DFT results

According to DFT-PBEsol, Y₃Pt₂Ga₉ (space group No. 71) has an electronic DOS in a window of about ±0.4 eV centered on the Fermi energy of 0.332 states/eV per atom.
At the DFT (r2SCAN) level, HfTa2V4N7 (space group C2/m) shows an electronic DOS in a window of about ±0.4 eV centered on the Fermi energy of 0.462 states/eV per atom.
At the DFT (r2SCAN) level, Cu₆SbAsSe₈ (space group No. 38) (under biaxial strain of +1.5% in the (001) plane) shows an electronic DOS in a window of about ±0.4 eV centered on the Fermi energy of 0.348 states/eV per atom, an E(ε) − E(0) of 2.171 meV/atom and an average in-plane normal stress (+ tensile, − compressive) of 1.026 GPa.
At the optB88-vdW level, HfZr₂Ti₃N₆ (space group No. 8) shows an electronic DOS in a window of about ±0.4 eV centered on the Fermi energy of 0.379 states/eV per atom.
At the DFT (r2SCAN) level, ZrCo₆Ge₃Si₃ (space group No. 187) shows an electronic DOS in a window of about ±0.4 eV centered on the Fermi energy of 0.552 states/eV per atom.
At the r2SCAN+D3(BJ) level, TaWS₂Se₂ (space group No. 156) (under biaxial strain of +1% in the (0001) plane) shows an electronic DOS in a window of about ±0.4 eV centered on the Fermi energy of 0.321 states/eV per atom, an E(ε) − E(0) of 3.027 meV/atom and an average in-plane normal stress (+ tensile, − compressive) of 2.507 GPa.
According to optB86b-vdW, Ge₂Pb₅C₅ (space group No. 156) (at 1 GPa) has an electronic DOS in a window of about ±0.4 eV centered on the Fermi energy of 0.323 states/eV per atom.
At the rev-vdW-DF2 level, Fe₇Ge₄ (space group No. 187) (under biaxial strain of +1% in the (11-20) plane) shows an electronic DOS in a window of about ±0.4 eV centered on the Fermi energy of 0.906 states/eV per atom, a spin polarization near E_F of -34.98 % and a largest on-site spin moment of 2.339 μB.
At the r2SCAN+rVV10 level, ordered Hf₀.₅Ti₀.₅Ge (space group No. 51) shows an electronic DOS in a window of about ±0.4 eV centered on the Fermi energy of 0.455 states/eV per atom.
At the DFT-PBEsol level, Hf₂TiVO₈ (space group No. 12) (under biaxial strain of -1.6% in the (001) plane) (remark: doubtful) shows an electronic DOS in a window of about ±0.4 eV centered on the Fermi energy of 0.274 states/eV per atom and a spin polarization near E_F of 96.79 %.
According to DFT (LDA), Pd₂As (space group No. 36) (+1.5% biaxial strain parallel to (001), zero out-of-plane strain) has an electronic DOS in a window of about ±0.4 eV centered on the Fermi energy of 0.397 states/eV per atom.
According to DFT-PBE, ordered Cd₂SnS₂Te₀.₅Se₀.₅ (space group No. 38) (lattice parameters set to Pb₄Sn₂S₄TeSe values) has an electronic DOS in a window of about ±0.4 eV centered on the Fermi energy of 0.176 states/eV per atom.
According to DFT (r2SCAN), D023 MnPd₃ (space group No. 139) (ferromagnetic) (remark: doubtful) has an electronic DOS in a window of about ±0.4 eV centered on the Fermi energy of 0.619 states/eV per atom and a spin polarization near E_F of -25.04 %.
According to DFT-PBE, Chevrel-phase Mo₆InSe₈ (space group No. 148) (under biaxial strain of -1% in the (0001) plane) has an electronic DOS in a window of about ±0.4 eV centered on the Fermi energy of 0.531 states/eV per atom.
At the SCAN level, Mo₃ReS₄Te₄ (space group No. 6) (at 0.5 GPa) shows an electronic DOS in a window of about ±0.4 eV centered on the Fermi energy of 0.307 states/eV per atom.
At the rSCAN level, Hf₂TiNbN₄ (space group No. 31) (under biaxial strain of -1% in the (001) plane) shows an electronic DOS in a window of about ±0.4 eV centered on the Fermi energy of 0.333 states/eV per atom, an E(ε) − E(0) of 4.691 meV/atom and an average in-plane normal stress (+ tensile, − compressive) of -6.740 GPa.